Simulation summary

MoNaO₂ in R3̄m, #166, (112̄0) face, t_film = 4.2 Å | DFT-PBEsol | average nearest-neighbor distance ⟨d_NN⟩ 2.107 angstrom | z_max − z_min of the slab's atomic positions 3.508 angstrom | minimum interatomic distance 1.998 angstrom
Ag₃AlCu₃Sn in Pm, #6 | DFT-r2SCAN | lattice parameter along the a axis 4.800 angstrom | lattice constant b 4.412 angstrom | lattice parameter c 5.874 angstrom
Cu₂Se₄SnZn in I4̄2m, #121, sulfur-for-selenium substitution (SSe), sublattice concentration 1/16 | DFT (LDA) (remark: doubtful: it includes the strain energy of another functional's geometry) | substitution energy -0.53 eV
PtSiSr in P2₁3, #198, (001) face, t_film = 6.5 Å | DFT-PBE | work function φ 3.44 eV
half-Heusler ZrNiSn in F-43m, (110) surface, 10.7 Å film | DFT-PBEsol | average nearest-neighbor distance ⟨d_NN⟩ 2.560 angstrom | z_max − z_min of the slab's atomic positions 8.743 angstrom | minimum interatomic distance 2.514 angstrom
TiNbO4 in I-4m2 | DFT-PBE | lattice parameter along the a axis 3.926 angstrom | lattice parameter c 9.778 angstrom | crystal density 4.513 g/cm3 | average nearest-neighbor distance ⟨d_NN⟩ 2.006 angstrom | minimum interatomic distance 2.005 angstrom
C₇Hf₆Zr in R3̄m, #166, scandium-for-hafnium substitution (ScHf) (site 2 of 3), 16.7% Sc-doped | AM05 | density of states within about 0.4 eV of the Fermi energy 0.225 states/eV per atom
ordered Si₀.₅Ge₂.₅N₄ in Pm, #6, neutral germanium vacancy (VGe) (site 3 of 5), 28-site supercell | HSE03 | computed largest spacing between adjacent energy levels near the Fermi level 1.538 eV | computed HOMO-LUMO energy gap ΔE_HL 0.000 eV | net spin magnetization integrated over the cell 4 μ_B | largest on-site spin moment 0.796 μ_B